Simulation summary

Crystal	Space group	Method	ΔHf [eV/atom]
Na2AcYTe4	P2/m	PBEsol	-1.32
IrPdNi2Ge2	P4mm	LDA	-0.37